Calculated properties

KSbO3 in R-3 by DFT (PBE) → effective mass of electrons 0.45 m₀
ordered SiTe0.5S1.5 in C2 by DFT (PBE) → effective mass of electrons 0.53 m₀
BiScSb2Se2Te4, sheet by DFT (PBE) → effective mass of electrons 0.17 m₀
ordered In0.5Ga0.5S, ultrathin sheet by DFT (r2SCAN) → effective mass of electrons 0.24 m₀
KNaBiNbO6 in F-43m by DFT (PBEsol) → effective mass of electrons 0.27 m₀
Cs2H4AsPO8 in Pm by DFT (PBEsol) → effective mass of electrons 0.58 m₀
ZnSiO3 in C2/m by DFT (PBEsol) → effective mass of electrons 0.33 m₀
HfZr2Si3N8 in P1 by DFT (PBEsol) → effective mass of electrons 1.05 m₀
Bi4Se3SI4 in Pm by DFT (r2SCAN) → effective mass of electrons 0.36 m₀
Cd6Te5Se in Cm by GLLB-SC → effective mass of electrons 0.09 m₀
GeSb2Se2Te2 in R3m by DFT (PBE) → effective mass of electrons 0.14 m₀
In2SeS in Pmn21 by DFT (PBEsol) → effective mass of electrons 0.22 m₀
LaY3Al4O12 in Im-3m by DFT (LDA) → effective mass of electrons 0.48 m₀
CdIn2S4 in I-4 by DFT (r2SCAN) → effective mass of electrons 0.22 m₀ [experimental value: CdIn2S4 (phase not stated): electron mass 0.19 m_e (70 to 500 K, Hall and Seebeck effects)]
Ga3Al2As4Sb in Imm2 by DFT (PBEsol) → effective mass of electrons 0.04 m₀
Ga2AlAs3 in Cc by DFT (r2SCAN) → effective mass of electrons 0.17 m₀